Computed values

ScSe5 (Cmcm) / r2SCAN+rVV10 / magnetic moment 0.00 μB/atom
Ba2InO (Cmcm) / r2SCAN+rVV10, for the best-conducting or the mean polarisation (remark: above a zero of ε1 at 2.85 eV that is too damped to count) / energy of the lowest plasmon for the best-conducting or the mean polarisation 9.00 eV
NiIrO4 (P2/c) / r²SCAN / volume 10.0 Å³/atom
Mg3NiO4 (R-3m), temperature: 300 / Boltzmann equation in r2SCAN+U / mean width of the phonons, as a share of their frequency, at 300 K by the Boltzmann equation in r2SCAN+U 0.90 % / share of the lattice thermal conductivity that is tunnelling between modes at 300 K by the Boltzmann equation in r2SCAN+U 2.03 %
Zn3GeP2Se2 (P-4m2), bands: hse06, direction: fastest, kelvin: 300, field: 100, length: 50 / ensemble Monte Carlo (on r2SCAN's valleys corrected by HSE06) / maximum drift velocity of electrons 1.10 10⁷ cm/s / field at which electrons reach 90% of their maximum velocity 14 kV/cm / fall of the electrons' velocity between the field of its maximum and twice that field 10 % / drift velocity of electrons at 100 kV/cm 0.91 10⁷ cm/s / mean energy of electrons at 100 kV/cm 0.264 eV / mean velocity of electrons over their first 50 nm at 100 kV/cm 1.38 10⁷ cm/s
CoAl3O6 (R3) / r²SCAN / volume 8.5 Å³/atom
NaMoOBr2F3 (C2/m) / rev-vdW-DF2 / magnetic moment 0.00 μB/atom
SrLaMnNbO6 (Pc) / Boltzmann equation in the hybrid HSE06 (remark: without scattering by spins) / ratio of the best direction's lattice thermal conductivity to the worst's at 300 K by the Boltzmann equation in HSE06 1.28 / lattice thermal conductivity in its worst direction at 300 K by the Boltzmann equation in HSE06 2.24 W/(m K) / mean lattice thermal conductivity in HSE06 at 300 K 2.6 W/(m K)
MoBO3 (R-3c), start: HSE06 / DFT (HSE06) / band gap of the HSE06 run from which G0W0 starts 3.15 eV
Mg2Ir3Sb (P-3m1) / r²SCAN / formation energy -0.36 eV/atom
potassium dititanate (C2/m), gap: HSE06, wavelength: 589, thickness: 500 / r2SCAN with independent particles and HSE06's gap, at long wavelengths / long-wave refractive index by independent particles 1.83 / long-wave birefringence by independent particles 0.132
FeCo2Ni3 (Cmmm) / r²SCAN / bulk modulus 214 GPa
Sr7Mn4O15 (I4/mmm) / r2SCAN+U / formation energy -2.68 eV/atom
Cs2GeCl3F (Pnma) / r²SCAN / magnetic moment 0.00 μB/atom
PtAu2Al6 (Immm) / PBEsol / volume 17.7 Å³/atom
HfW2Be2C4 (P-3m1) / HSE06 / theoretical band gap 0.00 eV
CdGa2SiP4 (P-42m) / r²SCAN / electronic permittivity by r2SCAN 9.78
NaBa8Sb7O24 (I-4m2) / r2SCAN+rVV10 / static permittivity behind the polarons 37.3 / mean energy of the longitudinal polar phonons 48 meV
Hf4Ta3Mo4Os (C2/m) / r²SCAN / volume 18.4 Å³/atom
LiMn3AsTe3 (R3m) / r²SCAN (remark: the magnetic order is undecided) / magnetic moment 0.00 μB/atom
Sc2ZnAl (Fm-3m), (111) slab / r2SCAN+rVV10 / work function 3.66 eV
GaCr(BO3)2 (R-3) / r²SCAN / magnetic moment 0.30 μB/atom
Na2AuP (Cmcm), temperature: 300 / r²SCAN / lattice thermal conductivity along c at 300 K by the Boltzmann equation in r2SCAN 1.44 W/(m K)
Li2Y2MgHfZr3N8 (P3m1) / r²SCAN / formation energy -1.69 eV/atom